Calculated properties

RuSi in Pnma, orthorhombic by r2SCAN → N(E) within ~0.2 eV of E_F 0.639 states/eV per atom, energy relative to the CsCl-type phase 71.38 meV/atom
Cs2K2ZnP2 in R-3m, rhombohedral by SevenNet-0 (machine-learned potential) (remark: without LO-TO splitting) → maximum zone-center phonon frequency (no LO-TO splitting) 355 cm⁻¹
Li4Sn2Se3STe2 in P1, triclinic by HSE06 → E_f -0.87 eV/atom
PtAuAg2 in R3m, rhombohedral by HSEsol → cell volume per atom 16.1 Å³ per atom